{"compound": "Ti3Co2Cu", "space_group": "P-3m1", "method": "r2SCAN", "D(E) averaged from about 0.2 eV below to about 0.2 eV above EF [states/eV per atom]": 0.598, "spin polarization around the Fermi energy [%]": 35.43, "arithmetic mean of the Voigt and Reuss shear moduli [GPa]": 69.32, "E_VRH [GPa]": 180.2, "elastic tensor component C11 [GPa]": 254.6, "elastic tensor component C12 [GPa]": 106.7}
{"compound": "HgMnRb2Cl6(11-20)", "space_group": "R-3", "system": "10.9 Å film", "method": "r2SCAN+rVV10", "remark": "not the ground state; doubtful: it includes the strain energy of another functional's geometry", "surface energy σ [J/m^2]": 0.27}
{"compound": "PdSrP", "space_group": "P2_13", "method": "BLYP", "remark": "doubtful: it includes the strain energy of another functional's geometry", "ΔEf [eV atom⁻¹]": -1.05}
{"compound": "GaAl5NP3As2", "space_group": "Pm", "method": "GFN1-xTB (tight binding)", "average volume per atom [Å^3/atom]": 20.0}
{"compound": "CuAcTeO6(11-20)", "space_group": "P312", "system": "7.8 Å film", "method": "r2SCAN", "surface energy σ [J/m^2]": 1.23}
{"compound": "ZrSnCl6", "space_group": "R-3", "system": "neutral Sn vacancy (VSn), 32-atom cell", "method": "PBEsol", "average outward relaxation of the first-neighbor shell around the defect [Å]": 0.060, "max. displacement of host atoms [Å]": 1.084}
{"compound": "WZn6", "space_group": "Fm-3m", "system": "Ta substituting for W, 1 in 4", "method": "LDA", "remark": "doubtful: it includes the strain energy of another functional's geometry", "substitution energy E_sub [eV]": 0.34}
{"compound": "GaPd2MgSr(100)", "space_group": "I-4m2", "system": "6.3 Å film", "method": "r2SCAN", "avg. NN distance rNN [Å]": 2.674, "slab thickness between the outermost nuclei [Å]": 4.431, "shortest interatomic contact [Å]": 2.513}